First-principles data

amorphous HfO2 with 6.7 OH per nm², reaction [C6H5N]H* + Y(MeCp)3 → [C6H5N]Y(MeCp)2* + MeCpH (Y(MeCp)3 = tris(methylcyclopentadienyl)yttrium) at a full inhibitor layer of aniline (bound by aniline + OH* → C6H6N* + H2O; 4.2 per nm²), less one molecule per cell,, 1.19 nm² cell
functional: HSE06-D3(BJ)//r2SCAN+rVV10
remark: not checked against measurements; one patch of a glass that a learned potential made
reaction energy (from the separated reactants to the adsorbed products): 0.46 eV

amorphous SiO2 surface bearing 4.1 OH groups per nm², reaction O-H* + Mo(MeCp)(CO)2(NO) → O-Mo(CO)2(NO)* + MeCpH (Mo(MeCp)(CO)2(NO) = dicarbonyl(methylcyclopentadienyl)(nitrosyl)molybdenum) at a full inhibitor layer of (dimethylamino)trimethylsilane (bound by SiMe3(NMe2) + H* → SiC3H9* + C2H7N; 2.8 per nm²), less one molecule per cell,, in-plane cell area 1.45 nm², pressure of the gas 10 Pa
functional: transition-state theory on ωB97M-V//r2SCAN+rVV10
remark: not checked against measurements; from a constrained structure, not a true saddle; includes a rearrangement of the surface; one patch of a glass that a learned potential made; the slab has a lower form; with estimated vibrations
log10 of the net rate per site in s⁻¹, ignoring competing reactions (150 °C): -7.8
log10 of the net rate per site in s⁻¹, ignoring competing reactions (250 °C): -6.5
log10 of the net rate per site in s⁻¹, ignoring competing reactions (350 °C): -5.7

pristine Ir(111), reaction [C5H14NSi]* + Hf(NMe2)4 → NMe2* + [C5H14NSi]Hf(NMe2)3* (Hf(NMe2)4 = tetrakis(dimethylamido)hafnium) at a full inhibitor layer of (dimethylamino)trimethylsilane (bound by SiMe3(NMe2) → SiC5H14N* + ½ H2; 1.9 per nm²), in-plane cell area 1.59 nm², pressure of the gas 10 Pa
functional: transition-state theory on r2SCAN+rVV10
remark: not checked against measurements; the product can fall back, so it assumes a further step that takes 1 s; with estimated vibrations
log10 of the net rate per site in s⁻¹, ignoring competing reactions (150 °C): -28.1
log10 of the net rate per site in s⁻¹, ignoring competing reactions (250 °C): -26.8
log10 of the net rate per site in s⁻¹, ignoring competing reactions (350 °C): -25.8

bare W(110), bis(acetylacetonato)dioxomolybdenum adsorbed on a full inhibitor layer of acetylacetone (enol) (bound by Hacac → C5H7O2* + ½ H2; 2.7 per nm²), less one molecule per cell,, 1.48 nm² cell
functional: transition-state theory on optB88-vdW//r2SCAN+rVV10
remark: not checked against measurements; with estimated vibrations
Arrhenius activation energy of molecular desorption (250 °C): 4.40 eV
log10 of the rate constant of molecular desorption in s⁻¹ (150 °C): -29.6
log10 of the rate constant of molecular desorption in s⁻¹ (250 °C): -19.5
log10 of the rate constant of molecular desorption in s⁻¹ (350 °C): -12.8

pristine Ru(0001), bis(cyclopentadienyl)nickel adsorbed on a full inhibitor layer of (dimethylamino)trimethylsilane (bound by SiMe3(NMe2) → SiC5H14N* + ½ H2; 1.9 per nm²), simulation cell cross-section 1.57 nm²
functional: r2SCAN+rVV10
shortest distance from the molecule's C to an inhibitor's H: 2.78 Å
height of the precursor's Ni above the undisturbed layer's top heavy atom: 2.5 Å
net Bader charge of the adsorbed molecule: 0.00 e

pristine Cu(111), reaction [C2H3O2]* + CoCp(CO)2 → [C2H3O2]Co(C5H5)(CO)* + CO (CoCp(CO)2 = dicarbonyl(cyclopentadienyl)cobalt) at a full inhibitor layer of acetic acid (bound by AcOH → C2H3O2* + ½ H2; 6.7 per nm²), simulation cell cross-section 1.48 nm²
functional: r2SCAN+rVV10
remark: not checked against measurements; its electronic state is in doubt
transition-state energy (relative to the separated reactants): 1.28 eV
activation barrier (from the adsorbed state): 1.73 eV

bare W(110) versus methylated amorphous SiO2 (a model of SiOCH), with 2.8 Si-CH3 and 1.4 OH per nm², initial uptake of WF6 with no inhibitor, precursor at 10 Pa
functional: transition-state theory on rev-vdW-DF2//r2SCAN+rVV10 (no better than guessing on published processes)
remark: this method missed its lab check on sticking probabilities; first steps on ideal surfaces, not a film's selectivity; one patch of a glass that a learned potential made; the slab may have a lower form; this approach missed its lab check on selectivity
log10 of the uptake rate on W(110) over that on SiOCH (250 °C): 9.8
log10 of the uptake rate on W(110) over that on SiOCH (400 °C): 8.6
log10 of the uptake rate on W(110) over that on SiOCH (550 °C): 7.7

bare Co(0001), reaction Hf(MeCp)2Me2 → Hf(MeCp)Me2* + MeCp* (Hf(MeCp)2Me2 = dimethylbis(methylcyclopentadienyl)hafnium), 1.47 nm² cell
functional: RPBE//r2SCAN+rVV10
remark: not checked against measurements
reaction energy (from the separated reactants to the adsorbed products): 0.63 eV

disordered RuO2 layer on Ru(0001), with 3.8 OH per nm² (a model of ruthenium's native oxide), reaction O-H* + Ru(EtCp)2 → O-Ru(EtCp)* + EtCpH (Ru(EtCp)2 = bis(ethylcyclopentadienyl)ruthenium) at a full inhibitor layer of aniline (bound by aniline + OH* → C6H6N* + H2O; 3.8 per nm²), less one molecule per cell,, 1.57 nm² cell, gas at 10 Pa
functional: transition-state theory on rev-vdW-DF2//r2SCAN+rVV10
remark: not checked against measurements; its electronic state is in doubt; one patch of a glass that a learned potential made; with estimated vibrations
log10 of the net rate per site in s⁻¹, ignoring competing reactions (150 °C): -15.8
log10 of the net rate per site in s⁻¹, ignoring competing reactions (250 °C): -13.1
log10 of the net rate per site in s⁻¹, ignoring competing reactions (350 °C): -11.3

Si0.5Ge0.5(100) with OH on each dimer's Si and H on its Ge, on alternate sides of the row, reaction O-H* + Hf(NMe2)4 → O-Hf(NMe2)3* + HNMe2 (Hf(NMe2)4 = tetrakis(dimethylamido)hafnium) at a full inhibitor layer of (dimethylamino)trimethylsilane (bound by SiMe3(NMe2) + H* → SiC3H9* + C2H7N; 3.3 per nm²), less one molecule per cell,, in-plane cell area 1.22 nm², pressure of the gas 10 Pa
functional: transition-state theory on rev-vdW-DF2//r2SCAN+rVV10
remark: not checked against measurements; from a constrained structure, not a true saddle; one random arrangement of the alloy; with estimated vibrations
Arrhenius activation energy of the reaction from the adsorbed state (250 °C): 0.26 eV
log10 of the rate constant of the reaction from the adsorbed state in s⁻¹ (250 °C): 6.2
log10 of the reverse rate constant in s⁻¹ (250 °C): 7.2
log10 of the reaction probability per collision (250 °C): -7.8

Cu2O(100) with 5.6 bridging OH/nm² (model of native copper oxide), reaction butanal → butanal* (bound by its C and its O, with one of the surface's OH pulled off it and onto the C), in-plane cell area 1.43 nm², pressure of the gas 10 Pa
functional: transition-state theory on optB88-vdW//r2SCAN+rVV10
remark: r2SCAN+rVV10 missed its lab check on sticking probabilities
Arrhenius activation energy of the reaction from the adsorbed state (250 °C): 0.87 eV
log10 of the rate constant of the reaction from the adsorbed state in s⁻¹ (250 °C): 3.4
log10 of the reverse rate constant in s⁻¹ (250 °C): 5.1
log10 of the forward rate per site in s⁻¹, ignoring the reverse reaction (250 °C): -2.7

clean TiN (100) facet, reaction [C3H5O]* + Ru(tmm)(CO)3 → [C3H5O]Ru(tmm)(CO)2* + CO (Ru(tmm)(CO)3 = tricarbonyl(trimethylenemethane)ruthenium) at a full inhibitor layer of acetone (bound by acetone → C3H5O* + ½ H2; 3.4 per nm²), less one molecule per cell,, simulation cell cross-section 1.78 nm²
functional: r2SCAN+rVV10
Bader charge of the reacting O atom at the transition state: -1.25 e
Bader charge of the reacting Ru atom at the transition state: 0.83 e
Bader charge of the reacting C atom at the transition state: 0.86 e